First-principles data

SrRu$_2$GaGe in #43
functional: PBE
ρ: 6.84 g/cm3
energy relative to the most stable decomposition products: 70 meV per atom
energy of cohesion: 4.62 eV per atom
DOS at the Fermi level: 0.79 per eV per atom